Simulation summary

According to r²SCAN, BiCr2Te4 [P2/m] has an E_f of -0.31 eV/atom.

According to r²SCAN, In₂Os₂Hf₃Mg₃ [P4/mmm] has an E_f of -0.34 eV/atom.

According to r2SCAN+U, WFeBa₂O₆ [I4/mmm] has an E_f of -2.68 eV/atom.

According to PBE0, B1 NaCl has an E_f of -1.95 eV/atom. Experimentally, it has a formation enthalpy of -411 kJ/mol (298 K, bomb calorimetry).

At the GGA-PBE level, Co₅Hf [P6/mmm] shows an E_f of -0.12 eV/atom.

At the r²SCAN level, KOsP₂O₈ [C2/m] shows an E_f of -2.01 eV/atom.

At the GGA-PBE level, full-Heusler GaTiRu₂ shows an E_f of -0.59 eV/atom.

According to r2SCAN+D4, Mo₂SiSe₆ [P2] has an E_f of -0.65 eV/atom.

According to HSE06, BaY2S4 [Pnma] has an E_f of -2.40 eV/atom.

According to r2SCAN+D4, SiI₂ClF₅ [Cm] has an E_f of -2.05 eV/atom.

At the r²SCAN level, ScZnCsSe₃ [Cmcm] shows an E_f of -1.55 eV/atom.

According to r²SCAN, Co7Al [Im-3m] has an E_f of -0.12 eV/atom.

At the r2SCAN+rVV10 level, MgSnO2(OH)2 [P21] shows an E_f of -1.91 eV/atom.

According to HSE06, Sm₂SrO₄ [Pnma] has an E_f of -3.31 eV/atom.

At the r2SCAN+rVV10 level, AlCs₃O₃ [C2/m] shows an E_f of -2.16 eV/atom.

At the r2SCAN0 level, hexagonal LaCl₃ [P6₃/m] shows an E_f of -2.89 eV/atom. In experiments on it, the formation enthalpy is -253.1 kcal/mol, or -2.744 eV/atom (298 K).